compound; space group; functional; remark; mixing energy relative to CdCO₃ and MgCO₃ in the R3̄c structure [meV atom⁻¹]
dolomite-type MgCdC2O6; R-3; HSEsol; doubtful: it includes the strain energy of another functional's geometry; -5.692